Computed values

SevenNet-l3i5 (machine-learned potential) run on In7As4Sb3 (R3, #146) (remark: without LO-TO splitting) finished: highest-frequency Γ mode without LO–TO splitting = 195 cm⁻¹
PET-OMAD-S (machine-learned potential) run on CaZn2Ga (R-3m, #166) (remark: without LO-TO splitting) finished: highest-frequency Γ mode without LO–TO splitting = 209 cm⁻¹
LDA run on wurtzite aluminum phosphide (P6_3mc, #186), ε_biax = -2.25% in the (0001) plane, all other strains zero (remark: without LO-TO splitting) finished: highest-frequency Γ mode without LO–TO splitting = 463 cm⁻¹
PET-MAD-S 1.6 (machine-learned potential) run on Sr4SnS5 (I4/m) (remark: without LO-TO splitting) finished: highest-frequency Γ mode without LO–TO splitting = 230 cm⁻¹
SevenNet-0 (machine-learned potential) run on RhCoAl (Fmmm, #69) (remark: doubtful: it relaxed to a cell whose proportions differ from the given one's by over 8%; without LO-TO splitting) finished: highest-frequency Γ mode without LO–TO splitting = 402 cm⁻¹
GFN1-xTB (tight binding) run on GeC (germanium carbide) (P6_3/mmc, #194), ε_[0001] = -3.6%, uniaxial (remark: doubtful: it relaxed to a cell whose proportions differ from the given one's by over 8%; without LO-TO splitting) finished: highest-frequency Γ mode without LO–TO splitting = 809 cm⁻¹
MACE-MPA-0 (machine-learned potential) run on CaCdZnSi2 (I-4m2, #119) (remark: without LO-TO splitting) finished: highest-frequency Γ mode without LO–TO splitting = 397 cm⁻¹
AM05 run on Sn3SeTe2 (P-3m1, #164), +1% [0001] uniaxial strain, lateral dimensions fixed (remark: without LO-TO splitting) finished: highest-frequency Γ mode without LO–TO splitting = 141 cm⁻¹
Stillinger-Weber (force field) run on Cd3Hg3S4Te2 (P3m1) (remark: without LO-TO splitting) finished: highest-frequency Γ mode without LO–TO splitting = 363 cm⁻¹
r2SCAN run on SrRh2S6 (P-31m, #162) (remark: without LO-TO splitting) finished: highest-frequency Γ mode without LO–TO splitting = 321 cm⁻¹
PET-OMat-S (machine-learned potential) run on Al2Co3 (R-3m, #166) (remark: without LO-TO splitting) finished: highest-frequency Γ mode without LO–TO splitting = 374 cm⁻¹
PET-OMat-S (machine-learned potential) run on Ru3PtAl4 (R-3m, #166) (remark: without LO-TO splitting) finished: highest-frequency Γ mode without LO–TO splitting = 328 cm⁻¹
MACE-MPA-0 (machine-learned potential) run on Zr2MgN (Cmcm, #63) (remark: without LO-TO splitting) finished: highest-frequency Γ mode without LO–TO splitting = 441 cm⁻¹
PBEsol run on FeCo2B4 (Immm) (remark: without LO-TO splitting) finished: highest-frequency Γ mode without LO–TO splitting = 902 cm⁻¹
MACE-MPA-0 (machine-learned potential) run on CoNi3Fe2 (P3m1, #156) (remark: without LO-TO splitting) finished: highest-frequency Γ mode without LO–TO splitting = 271 cm⁻¹
SevenNet-l3i5 (machine-learned potential) run on Nb3C2 (Cmcm, #63) (remark: without LO-TO splitting) finished: highest-frequency Γ mode without LO–TO splitting = 644 cm⁻¹